DFT (PBE) predicts that Ti₂PbBaO₆ [I4mm] has a calculated band gap of 2.17 eV.